Calculated properties

Calculations on rhombohedral Ga3N7Sc4 (space group R-3m, rhombohedral) with DFT (r2SCAN) yield a computed E_g of 0.76 eV.